First-principles data

2×1-reconstructed 3C-SiC(001) surface, otherwise fully H-terminated, reaction SiCl2(g) + CH3* → CH2(SiHCl2)* (insertion in a surface bond) at a surface Si atom, a neighbouring Si bears H, 1.52 nm² cell by transition-state theory on RPBE//r2SCAN+rVV10 (remark: not checked against measurements) => log10 of the reaction rate per free site in s⁻¹ from the gas at 1 Torr and 1100 °C -5.9, log10 of the reaction rate per free site in s⁻¹ from the gas at 1 Torr and 1350 °C -4.6, log10 of the reaction rate per free site in s⁻¹ from the gas at 1 Torr and 1600 °C -3.6
(2×1)-reconstructed Si<sub>0.5</sub>Ge<sub>0.5</sub>(100) surface with each dimer atom terminated by one fluorine atom, etch step F2(g) → F (on a further Ge and a further Si) + F (on the site's neighbour Si), with the surface's Ge-Si parted (the first reaction of F2 near the Ge-Si back bond of (*Ge)(*Si)(*SiF)GeF), at a site with one Ge that starts bonded to F at 1.75, Si at 2.40, Si at 2.47 and Ge at 2.44 Å, 1.22 nm² cell by transition-state theory on r2SCAN+rVV10 (remark: this method missed its lab check on barriers; another bond may react more easily; one random arrangement of the alloy; the saddle may be that of another motion) => log10 of the reaction rate per free site in s⁻¹ from the gas phase at 1 Torr and 250 °C 4.9, log10 of the reaction rate per free site in s⁻¹ from the gas phase at 1 Torr and 600 °C 4.6
amorphous SiO<sub>2</sub> with 4.1 F/nm², ligand transfer F* + SiCl(CH3)3 → Cl* + SiF(CH3)3, which hands Cl to a top Si atom (originally bonded to 3 O and 1 F), 1.45 nm² cell by transition-state theory on ωB97M-V//r2SCAN+rVV10 with a CCSD(T) cluster correction (remark: r2SCAN+rVV10 missed its lab check on barriers; one patch of a glass that a learned potential made; the surface is metastable, as it has a lower form) => log10 of the reaction rate per free site (s⁻¹) from the gas at 1 Torr and 150 °C -18.9, log10 of the reaction rate per free site (s⁻¹) from the gas at 1 Torr and 250 °C -15.3, log10 of the reaction rate per free site (s⁻¹) from the gas at 1 Torr and 350 °C -12.8, log10 of the surface reaction rate constant in s⁻¹ at 150 °C, from the adsorbed state -11.8, log10 of the surface reaction rate constant in s⁻¹ at 250 °C, from the adsorbed state -7.4, log10 of the surface reaction rate constant in s⁻¹ at 350 °C, from the adsorbed state -4.4
InF3(01-12), ligand transfer F* + SiCl4 → Cl* + SiFCl3, which hands Cl to a top In atom (originally bonded to 6 F; already with 2 Cl in place of as many F), 1.17 nm² cell by transition-state theory on r2SCAN+rVV10 (remark: this method missed its lab check on barriers; a higher saddle may lie on the way; the saddle covers only a later part of the step) => log10 of the reaction rate per free site (s⁻¹) from the gas at 1 Torr and 150 °C -10.0, log10 of the reaction rate per free site (s⁻¹) from the gas at 1 Torr and 250 °C -7.9, log10 of the reaction rate per free site (s⁻¹) from the gas at 1 Torr and 350 °C -6.4, log10 of the surface reaction rate constant in s⁻¹ at 150 °C, from the adsorbed state -3.4, log10 of the surface reaction rate constant in s⁻¹ at 250 °C, from the adsorbed state -0.3, log10 of the surface reaction rate constant in s⁻¹ at 350 °C, from the adsorbed state 1.8
clean Ge(001) 2×1, reaction SbH3(g) → SbH2* + H* (dissociative adsorption) at the two atoms of one dimer (bare Ge and bare Ge), 2.56 nm² cell by transition-state theory on rev-vdW-DF2//r2SCAN+rVV10 (remark: r2SCAN+rVV10 missed its lab check on barriers; a barrierless path may exist) => log10 of the reaction rate per free site in s⁻¹ from the gas at 1 Torr and 300 °C 2.0, log10 of the reaction rate per free site in s⁻¹ from the gas at 1 Torr and 400 °C 2.1, log10 of the reaction rate per free site in s⁻¹ from the gas at 1 Torr and 500 °C 2.1, log10 of the surface reaction rate constant in s⁻¹, starting from the adsorbed state, at 300 °C 7.2, log10 of the surface reaction rate constant in s⁻¹, starting from the adsorbed state, at 400 °C 8.0, log10 of the surface reaction rate constant in s⁻¹, starting from the adsorbed state, at 500 °C 8.5
bare wurtzite ZnO(10-10), reaction H2 → H* + H* (dissociative adsorption), 1.34 nm² cell by transition-state theory on rev-vdW-DF2//r2SCAN+rVV10 (remark: r2SCAN+rVV10 missed its lab check on barriers) => log10 of the reaction rate per free site (s⁻¹) from the gas phase at 1 Torr and 100 °C 2.8, log10 of the reaction rate per free site (s⁻¹) from the gas phase at 1 Torr and 200 °C 2.9, log10 of the reaction rate per free site (s⁻¹) from the gas phase at 1 Torr and 300 °C 3.0, log10 of the reaction rate per free site (s⁻¹) from the gas phase at 1 Torr and 400 °C 3.0
rutile-structured SnO<sub>2</sub> (110) surface without adsorbates, etch step CF4(g) → CF3 (on 1 O) + F (on 1 Sn) (CF4 breaking its C-F bond), 1.29 nm² cell by transition-state theory on RPBE//r2SCAN+rVV10 (remark: not checked against measurements; sensitive to the slab's thickness) => log10 of the reaction rate per free site in s⁻¹ from the gas phase at 1 Torr and 25 °C -34.8, log10 of the reaction rate per free site in s⁻¹ from the gas phase at 1 Torr and 250 °C -18.9, log10 of the reaction rate per free site in s⁻¹ from the gas phase at 1 Torr and 600 °C -10.2
Si(100)(2×1) with two Cl atoms per dimer (one on each Si), etch step (*Si)2(*SiCl)SiCl + CF3(g) → (*Si)2SiCl(CF3) + *SiCl• (CF3• breaking the Si-Si dimer bond), 1.18 nm² cell by transition-state theory on RPBE//r2SCAN+rVV10 (remark: r2SCAN+rVV10 missed its lab check on barriers; a lower path may exist; semilocal DFT tends to lower or remove radicals' barriers) => log10 of the reaction rate per free site in s⁻¹ from the gas phase at 1 Torr and 25 °C -23.3, log10 of the reaction rate per free site in s⁻¹ from the gas phase at 1 Torr and 250 °C -12.7, log10 of the reaction rate per free site in s⁻¹ from the gas phase at 1 Torr and 600 °C -6.8
aminated monoclinic HfO2(001), with 3.8 bridging NH2 and 3.8 bridging OH per nm², reaction N-H* + AlMe3 → N-AlMe2* + CH4 (first ligand exchange), 1.06 nm² cell by transition-state theory on r2SCAN+rVV10 (remark: this method missed its lab check on barriers) => log10 of the reaction rate per free site (s⁻¹) from the gas phase at 1 Torr and 400 °C 4.1, base-10 logarithm of the forward reaction rate constant (s⁻¹) from the adsorbed complex at 100 °C 0.0, base-10 logarithm of the forward reaction rate constant (s⁻¹) from the adsorbed complex at 200 °C 2.7, base-10 logarithm of the forward reaction rate constant (s⁻¹) from the adsorbed complex at 300 °C 4.5, base-10 logarithm of the forward reaction rate constant (s⁻¹) from the adsorbed complex at 400 °C 5.8
unpassivated monoclinic WO<sub>3</sub>(001) surface, reaction H2O → OH* + H* (dissociative adsorption), 1.08 nm² cell by transition-state theory on HSE06-D3(BJ)//r2SCAN+rVV10 (remark: r2SCAN+rVV10 missed its lab check on barriers) => log10 of the reaction rate per free site in s⁻¹ from the gas at 1 Torr and 200 °C -1.1, log10 of the reaction rate per free site in s⁻¹ from the gas at 1 Torr and 300 °C -0.7, log10 of the reaction rate per free site in s⁻¹ from the gas at 1 Torr and 400 °C -0.3, log10 of the surface reaction rate constant in s⁻¹, starting from the adsorbed state, at 100 °C -3.1, log10 of the surface reaction rate constant in s⁻¹, starting from the adsorbed state, at 200 °C 0.2, log10 of the surface reaction rate constant in s⁻¹, starting from the adsorbed state, at 300 °C 2.4
β-Si<sub>3</sub>N<sub>4</sub>(0001) facet functionalized with F at 6.0/nm² and NH at 6.0/nm², ligand transfer F* + SiHCl(CH3)2 → Cl* + SiHF(CH3)2, which hands Cl to a top Si atom (originally bonded to 3 N and 1 F), 1.50 nm² cell by transition-state theory on rev-vdW-DF2//r2SCAN+rVV10 (remark: r2SCAN+rVV10 missed its lab check on barriers) => log10 of the reaction rate per free site (s⁻¹) from the gas at 1 Torr and 150 °C -21.7, log10 of the reaction rate per free site (s⁻¹) from the gas at 1 Torr and 250 °C -17.5, log10 of the reaction rate per free site (s⁻¹) from the gas at 1 Torr and 350 °C -14.7, log10 of the surface reaction rate constant in s⁻¹ at 150 °C, from the adsorbed state -14.1, log10 of the surface reaction rate constant in s⁻¹ at 250 °C, from the adsorbed state -9.1, log10 of the surface reaction rate constant in s⁻¹ at 350 °C, from the adsorbed state -5.7
H-passivated Ge(001)-(2×1), reaction SiH2Cl2(g) + H* → SiH2Cl* + HCl(g) (exchange with a surface group; the molecule's Si atom gives one of its own H atoms to the leaving group, and takes the surface's) at a surface Sn atom next to Ge, 2.56 nm² cell by transition-state theory on RPBE//r2SCAN+rVV10 (remark: not checked against measurements) => log10 of the reaction rate per free site in s⁻¹ from the gas at 1 Torr and 300 °C -14.2, log10 of the reaction rate per free site in s⁻¹ from the gas at 1 Torr and 400 °C -11.7, log10 of the reaction rate per free site in s⁻¹ from the gas at 1 Torr and 500 °C -9.8
GaAs(100)-(2×2), ending in As dimers with one H each, etch step *AsH + HI(g) → I (on 2 Ga) + *AsH-H (HI splitting its H-I bond), 1.28 nm² cell by transition-state theory on r2SCAN+rVV10 (remark: not checked against measurements) => log10 of the reaction rate per free site (s⁻¹) from the gas at 1 Torr and 25 °C -1.5, log10 of the reaction rate per free site (s⁻¹) from the gas at 1 Torr and 250 °C 0.3, log10 of the reaction rate per free site (s⁻¹) from the gas at 1 Torr and 600 °C 1.4, log10 of the surface reaction rate constant in s⁻¹ at 25 °C, from the adsorbed state 2.4, log10 of the surface reaction rate constant in s⁻¹ at 250 °C, from the adsorbed state 6.8, log10 of the surface reaction rate constant in s⁻¹ at 600 °C, from the adsorbed state 9.2
zinc-blende ZnS(110), one H<sub>2</sub>S per top Zn site, one third split into SH and H, reaction S-H* + Si2Cl6 → S-Si(SiCl3)Cl2* + HCl (first ligand exchange; SiCl3 = trichlorosilyl), 1.22 nm² cell by transition-state theory on ωB97M-V//r2SCAN+rVV10 (remark: r2SCAN+rVV10 missed its lab check on barriers; the reference surface relaxed to a lower form) => log10 of the reaction rate per free site in s⁻¹ from the gas at 1 Torr and 100 °C -2.7, log10 of the reaction rate per free site in s⁻¹ from the gas at 1 Torr and 200 °C -2.3, log10 of the reaction rate per free site in s⁻¹ from the gas at 1 Torr and 300 °C -2.0, log10 of the reaction rate per free site in s⁻¹ from the gas at 1 Torr and 400 °C -1.8, log10 of the surface reaction rate constant in s⁻¹, starting from the adsorbed state, at 100 °C 2.4, log10 of the surface reaction rate constant in s⁻¹, starting from the adsorbed state, at 200 °C 4.3
unpassivated In<sub>0.5</sub>Ga<sub>0.5</sub>As(110) surface, etch step CH2F2(g) → CH2F (on 1 As) + F (on 1 Ga) (CH2F2 breaking its C-F bond), 1.46 nm² cell by transition-state theory on RPBE//r2SCAN+rVV10 (remark: not checked against measurements; the alloy is an ordered stand-in) => log10 of the reaction rate per free site in s⁻¹ from the gas phase at 1 Torr and 25 °C -18.0, log10 of the reaction rate per free site in s⁻¹ from the gas phase at 1 Torr and 250 °C -9.6, log10 of the reaction rate per free site in s⁻¹ from the gas phase at 1 Torr and 600 °C -4.9
hydroxylated m-ZrO<sub>2</sub>(-111) surface with 4.5 nm⁻² of bridging OH, reaction O-Ti(NMe2)3* + H2O → O-Ti(NMe2)2(OH)* + HNMe2 (co-reactant's ligand exchange; following O-H* + Ti(NMe2)4 → O-Ti(NMe2)3* + HNMe2; the grafted Ti is bonded to two O of the surface), 1.33 nm² cell by transition-state theory on RPBE//r2SCAN+rVV10 (remark: r2SCAN+rVV10 missed its lab check on barriers; a higher saddle may lie on the way; a lower path may exist; the barrier may be largely the molecule's release from another site) => log10 of the reaction rate per free site (s⁻¹) from the gas phase at 1 Torr and 200 °C -7.4, log10 of the reaction rate per free site (s⁻¹) from the gas phase at 1 Torr and 300 °C -5.8, log10 of the reaction rate per free site (s⁻¹) from the gas phase at 1 Torr and 400 °C -4.7, base-10 logarithm of the forward reaction rate constant (s⁻¹) from the adsorbed complex at 100 °C -4.2, base-10 logarithm of the forward reaction rate constant (s⁻¹) from the adsorbed complex at 200 °C -0.7, base-10 logarithm of the forward reaction rate constant (s⁻¹) from the adsorbed complex at 300 °C 1.6
2×1 dimer-reconstructed diamond(100) surface, one F per dimer atom, etch step (*C)2(*CF)CF + F(g) → (*C)(*CF)CF2 + *C• (F• breaking the C-C back bond), 1.01 nm² cell by transition-state theory on rev-vdW-DF2//r2SCAN+rVV10 (remark: r2SCAN+rVV10 missed its lab check on barriers; semilocal DFT tends to lower or remove radicals' barriers) => log10 of the reaction rate per free site (s⁻¹) from the gas at 1 Torr and 25 °C -36.2, log10 of the reaction rate per free site (s⁻¹) from the gas at 1 Torr and 250 °C -19.1, log10 of the reaction rate per free site (s⁻¹) from the gas at 1 Torr and 600 °C -10.0, log10 of the surface reaction rate constant in s⁻¹ at 25 °C, from the adsorbed state -30.3
β-Ga<sub>2</sub>O<sub>3</sub>(010) (clean surface), etch step CHF3(g) → CF2 (near the surface, with no covalent bond to it) + F (on 2 Ga) + H (on 1 O) (CHF3 breaking its C-F bond), 1.37 nm² cell by transition-state theory on r2SCAN+rVV10 (remark: not checked against measurements; other bonds change too; the surface is metastable, as it has a lower form) => log10 of the reaction rate per free site in s⁻¹ from the gas phase at 1 Torr and 25 °C 2.0, log10 of the reaction rate per free site in s⁻¹ from the gas phase at 1 Torr and 250 °C 1.9, log10 of the reaction rate per free site in s⁻¹ from the gas phase at 1 Torr and 600 °C 2.0, log10 k (k in s⁻¹, reaction from the adsorbed state, 25 °C) 2.2, log10 k (k in s⁻¹, reaction from the adsorbed state, 250 °C) 6.6, log10 k (k in s⁻¹, reaction from the adsorbed state, 600 °C) 9.0
bare InAs(111)B surface in its (2×2) phase, reaction SiH4(g) → SiH3* + H* (dissociative adsorption) at two atoms of one trimer (bare As and bare As), 1.92 nm² cell by transition-state theory on HSE06-D3(BJ)//r2SCAN+rVV10 (remark: r2SCAN+rVV10 missed its lab check on barriers) => log10 of the reaction rate per free site in s⁻¹ from the gas at 1 Torr and 400 °C -8.5, log10 of the reaction rate per free site in s⁻¹ from the gas at 1 Torr and 550 °C -6.3, log10 of the reaction rate per free site in s⁻¹ from the gas at 1 Torr and 700 °C -4.7, log10 of the surface reaction rate constant in s⁻¹, starting from the adsorbed state, at 400 °C -2.6, log10 of the surface reaction rate constant in s⁻¹, starting from the adsorbed state, at 550 °C 0.0, log10 of the surface reaction rate constant in s⁻¹, starting from the adsorbed state, at 700 °C 1.8
anatase-phase TiO<sub>2</sub>(101) after fluorination, with 5.2 nm⁻² terminal F and 5.2 nm⁻² bridging F, etch step *TiF + HCl(g) → *TiF-Cl + H (on 1 O), where Cl is shared with Ti (HCl splitting its H-Cl bond), at a site with one Ti that starts bonded to O at 1.86, O at 1.93, O at 1.93, O at 1.96, O at 2.00 and F at 1.98 Å, 1.16 nm² cell by transition-state theory on RPBE//r2SCAN+rVV10 (remark: not checked against measurements; a lower path may exist) => log10 of the reaction rate per free site in s⁻¹ from the gas phase at 1 Torr and 25 °C -40.7, log10 of the reaction rate per free site in s⁻¹ from the gas phase at 1 Torr and 250 °C -22.3, log10 of the reaction rate per free site in s⁻¹ from the gas phase at 1 Torr and 600 °C -12.5
GaF<sub>3</sub>(01-12) at its fivefold site, ligand transfer F* + SOCl2 → Cl* + SOFCl, which hands Cl to a top Ga atom (originally bonded to 5 F), 2.01 nm² cell by transition-state theory on rev-vdW-DF2//r2SCAN+rVV10 (remark: r2SCAN+rVV10 missed its lab check on barriers; the barrier may be largely the molecule's release from another site; the products lie above the transition state) => log10 of the reaction rate per free site (s⁻¹) from the gas at 1 Torr and 150 °C 2.6, log10 of the reaction rate per free site (s⁻¹) from the gas at 1 Torr and 250 °C 2.1, log10 of the reaction rate per free site (s⁻¹) from the gas at 1 Torr and 350 °C 1.8, log10 of the surface reaction rate constant in s⁻¹ at 150 °C, from the adsorbed state 3.0, log10 of the surface reaction rate constant in s⁻¹ at 250 °C, from the adsorbed state 4.8, log10 of the surface reaction rate constant in s⁻¹ at 350 °C, from the adsorbed state 6.0
(0001) LaF<sub>3</sub> surface, ligand transfer F* + HCOOH → HCOO* + HF, which hands HCOO to a top La atom (originally bonded to 9 F), 1.33 nm² cell by transition-state theory on rev-vdW-DF2//r2SCAN+rVV10 (remark: r2SCAN+rVV10 missed its lab check on barriers; a lower path may exist; the products lie above the transition state; the saddle may be that of another motion) => log10 of the reaction rate per free site (s⁻¹) from the gas at 1 Torr and 150 °C 4.5, log10 of the reaction rate per free site (s⁻¹) from the gas at 1 Torr and 250 °C 3.8, log10 of the reaction rate per free site (s⁻¹) from the gas at 1 Torr and 350 °C 3.3, log10 of the surface reaction rate constant in s⁻¹ at 150 °C, from the adsorbed state 6.4, log10 of the surface reaction rate constant in s⁻¹ at 250 °C, from the adsorbed state 7.5, log10 of the surface reaction rate constant in s⁻¹ at 350 °C, from the adsorbed state 8.2
Si<sub>2</sub>N<sub>2</sub>O (amorphous, surface groups per nm²: 1.7 NH<sub>2</sub>, 3.4 OH, 3.4 NH), etch step (*N)(*O)2Si(NH2) + HCl(g) → (*O)2SiCl(NH2) + *NH (HCl breaking the Si-N back bond), at the Si that starts bonded to O at 1.63, O at 1.64, N at 1.71 and N at 1.72 Å, whose 1.72 Å bond breaks, 1.18 nm² cell by transition-state theory on RPBE//r2SCAN+rVV10 (remark: r2SCAN+rVV10 missed its lab check on barriers; its edge-sharing tetrahedra may be unusually reactive; one patch of a glass that a learned potential made; one site of one small amorphous model; the surface is metastable, as it has a lower form) => log10 of the reaction rate per free site in s⁻¹ from the gas phase at 1 Torr and 250 °C -9.7, log10 of the reaction rate per free site in s⁻¹ from the gas phase at 1 Torr and 600 °C -4.8
bare Rh(111), etch step CF4(g) → CF3 (on 1 Rh) + F (on 3 Rh) (CF4 breaking its C-F bond), 0.99 nm² cell by transition-state theory on RPBE//r2SCAN+rVV10 (remark: not checked against measurements; its electronic state is in doubt; r2SCAN+rVV10's magnetism here may be an artefact) => log10 of the reaction rate per free site (s⁻¹) from the gas at 1 Torr and 25 °C -34.5, log10 of the reaction rate per free site (s⁻¹) from the gas at 1 Torr and 250 °C -17.7, log10 of the reaction rate per free site (s⁻¹) from the gas at 1 Torr and 600 °C -8.5
adsorbate-free bixbyite In<sub>2</sub>O<sub>3</sub>(111), etch step CF3I(g) → CF3 (on 1 O) + I (on 3 In) (CF3I breaking its C-I bond), 1.78 nm² cell by transition-state theory on r2SCAN+rVV10 (remark: not checked against measurements) => log10 of the reaction rate per free site in s⁻¹ from the gas phase at 1 Torr and 250 °C -3.7, log10 of the reaction rate per free site in s⁻¹ from the gas phase at 1 Torr and 600 °C -1.5, log10 k (k in s⁻¹, reaction from the adsorbed state, 25 °C) -9.6, log10 k (k in s⁻¹, reaction from the adsorbed state, 250 °C) 0.0, log10 k (k in s⁻¹, reaction from the adsorbed state, 600 °C) 5.0
unpassivated clean GaAs(110) surface, reaction PH3(g) → PH2* + H* (dissociative adsorption; PH2 goes to the Ga atom and H to the N atom) at two bonded surface atoms (bare Ga and bare N), 1.35 nm² cell by transition-state theory on r2SCAN+rVV10 (remark: this method missed its lab check on barriers) => log10 of the reaction rate per free site in s⁻¹ from the gas at 1 Torr and 400 °C 1.4, log10 of the reaction rate per free site in s⁻¹ from the gas at 1 Torr and 550 °C 1.7, log10 of the reaction rate per free site in s⁻¹ from the gas at 1 Torr and 700 °C 1.9, log10 of the surface reaction rate constant in s⁻¹, starting from the adsorbed state, at 400 °C 5.9, log10 of the surface reaction rate constant in s⁻¹, starting from the adsorbed state, at 550 °C 7.1, log10 of the surface reaction rate constant in s⁻¹, starting from the adsorbed state, at 700 °C 8.0
bare (100) facet of MgO, ligand transfer O* + POCl3 → O-POCl2* + Cl*, which hands Cl to a top Mg atom (originally bonded to 5 O), 1.41 nm² cell by transition-state theory on r2SCAN+rVV10 (remark: not checked against measurements; a lower path may exist) => log10 of the reaction rate per free site (s⁻¹) from the gas at 1 Torr and 350 °C 3.4, log10 of the rate constant of crossing the barrier in s⁻¹ from the start of the path, 150 °C 8.4, log10 of the rate constant of crossing the barrier in s⁻¹ from the start of the path, 250 °C 9.1, log10 of the rate constant of crossing the barrier in s⁻¹ from the start of the path, 350 °C 9.6
otherwise clean GaSb(110), reaction AsH3(g) + Cl* → AsH2* + HCl(g) (exchange with a surface group; the molecule's H atom bonds to the surface group's Cl atom, and the rest of the molecule stays on the surface) at a surface Ga atom, a neighbouring Sb bears H, 1.58 nm² cell by transition-state theory on HSE06-D3(BJ)//r2SCAN+rVV10 (remark: not checked against measurements; the products lie above the transition state) => log10 of the reaction rate per free site in s⁻¹ from the gas at 1 Torr and 400 °C 3.9, log10 of the reaction rate per free site in s⁻¹ from the gas at 1 Torr and 550 °C 3.9, log10 of the reaction rate per free site in s⁻¹ from the gas at 1 Torr and 700 °C 3.8, log10 of the surface reaction rate constant in s⁻¹, starting from the adsorbed state, at 400 °C 7.3, log10 of the surface reaction rate constant in s⁻¹, starting from the adsorbed state, at 550 °C 8.4, log10 of the surface reaction rate constant in s⁻¹, starting from the adsorbed state, at 700 °C 9.2
otherwise clean GaP(110), reaction PH3(g) + Cl* → PH2* + HCl(g) (exchange with a surface group; the molecule's H atom bonds to the surface group's Cl atom, and the rest of the molecule stays on the surface) at a surface Ga atom, a neighbouring P bears H, 1.25 nm² cell by transition-state theory on HSE06-D3(BJ)//r2SCAN+rVV10 (remark: not checked against measurements; the barrier may be largely the molecule's release from another site; the products lie above the transition state; the saddle may be that of another motion) => log10 of the reaction rate per free site (s⁻¹) from the gas phase at 1 Torr and 400 °C -1.4, log10 of the reaction rate per free site (s⁻¹) from the gas phase at 1 Torr and 550 °C -0.6, log10 of the reaction rate per free site (s⁻¹) from the gas phase at 1 Torr and 700 °C -0.1, base-10 logarithm of the forward reaction rate constant (s⁻¹) from the adsorbed complex at 400 °C 0.2, base-10 logarithm of the forward reaction rate constant (s⁻¹) from the adsorbed complex at 550 °C 2.6, base-10 logarithm of the forward reaction rate constant (s⁻¹) from the adsorbed complex at 700 °C 4.2
clean Ge(001) 2×1, reaction SiH3CH3(g) → SiH2CH3* + H* (dissociative adsorption; SiH2CH3 goes to the P atom and H to the Ge atom) at the two atoms of one dimer (bare Ge and bare P), 2.56 nm² cell by transition-state theory on RPBE//r2SCAN+rVV10 (remark: r2SCAN+rVV10 missed its lab check on barriers) => log10 of the reaction rate per free site in s⁻¹ from the gas at 1 Torr and 300 °C -4.0, log10 of the reaction rate per free site in s⁻¹ from the gas at 1 Torr and 400 °C -3.2, log10 of the reaction rate per free site in s⁻¹ from the gas at 1 Torr and 500 °C -2.6
AlN(10-10) slab, otherwise clean, reaction NH3(g) + Cl* → NH2* + HCl(g) (exchange with a surface group; the molecule's H atom bonds to the surface group's Cl atom, and the rest of the molecule stays on the surface) at a surface Al atom, a neighbouring N bears H, 1.23 nm² cell by transition-state theory on HSE06-D3(BJ)//r2SCAN+rVV10 (remark: not checked against measurements; a higher saddle may lie on the way; the barrier may be largely the molecule's release from another site; the products lie above the transition state) => log10 of the reaction rate per free site (s⁻¹) from the gas phase at 1 Torr and 1100 °C -0.7, log10 of the reaction rate per free site (s⁻¹) from the gas phase at 1 Torr and 1350 °C -0.1, log10 of the reaction rate per free site (s⁻¹) from the gas phase at 1 Torr and 1600 °C 0.3, base-10 logarithm of the forward reaction rate constant (s⁻¹) from the adsorbed complex at 1100 °C 2.6, base-10 logarithm of the forward reaction rate constant (s⁻¹) from the adsorbed complex at 1350 °C 4.3, base-10 logarithm of the forward reaction rate constant (s⁻¹) from the adsorbed complex at 1600 °C 5.5
amorphous InGaZnO<sub>4</sub> with a surface OH density of 6.9 nm⁻², reaction OH* + H2O2 → OOH* + H2O (surface group's replacement), 1.16 nm² cell by transition-state theory on HSE06-D3(BJ)//r2SCAN+rVV10 (remark: not checked against measurements; a higher saddle may lie on the way; one patch of a glass that a learned potential made; the products lie above the transition state) => log10 of the reaction rate per free site (s⁻¹) from the gas phase at 1 Torr and 200 °C 3.0, log10 of the reaction rate per free site (s⁻¹) from the gas phase at 1 Torr and 300 °C 2.4, log10 of the reaction rate per free site (s⁻¹) from the gas phase at 1 Torr and 400 °C 1.9, base-10 logarithm of the forward reaction rate constant (s⁻¹) from the adsorbed complex at 100 °C 2.2, base-10 logarithm of the forward reaction rate constant (s⁻¹) from the adsorbed complex at 200 °C 4.2, base-10 logarithm of the forward reaction rate constant (s⁻¹) from the adsorbed complex at 300 °C 5.5